amorphous InGaZnO4 of low density (5.53 g/cm³), Ga atom (bonded to 4 O; 3.43 Å from the defect) at interstitial H (charge -1; as H on metal; nearest metals Ga at 1.7 Å, Ga at 2.0 Å, Zn at 2.9 Å, Ga at 2.9 Å and Ga at 3.4 Å) | DFT-r2SCAN (remark: not checked against measurements; a learned potential made the glass; usually not the lowest form at this charge; includes a lasting rearrangement of the glass; without the cell's charged background, about 0.2 eV higher per unit of positive charge; with the core hole its sign may differ) | initial-state Ga 1s binding-energy shift (relative to its element's mean in the defect-free film) 0.16 eV | initial-state Ga 1s binding-energy shift (relative to the same atom without the defect) -0.10 eV
AlMe2(OiPr) adsorbed on bare α-quartz SiO2(0001), closed by siloxane bridges, coverage 0.70 per nm², intact | RPBE-D3//r²SCAN+rVV10 (remark: not checked against measurements; counts from the monomer, though the vapour can be largely dimers) | adsorption energy (negative if bound) -0.72 eV
anatase (TiO2), Co-on-Ti substitution, most favourable atomic arrangement for each defect charge | DFT-HSE06 (remark: the supercell may bias an open shell's anisotropy; not checked against measurements) | lowest principal value of the elastic dipole (positive if it expands the crystal) (charge -1, Fermi level at the valence band top) -0.3 eV | middle principal value of the elastic dipole (positive if it expands the crystal) (charge -1, Fermi level at the valence band top) 1.5 eV | highest principal value of the elastic dipole (positive if it expands the crystal) (charge -1, Fermi level at the valence band top) 3.9 eV
(-111) face of β-ZrF4, ligand transfer F* + Sn(acac)2 → acac* + SnF(acac), which hands acac to a top Zr atom (originally bonded to 6 F), 1.80 nm² surface cell | ωB97M-V//r²SCAN+rVV10 (remark: r2SCAN+rVV10 missed its lab check on barriers; a lower path may exist; no saddle was found) | overall barrier (largest rise from any state to a later one, desorption included) 1.40 eV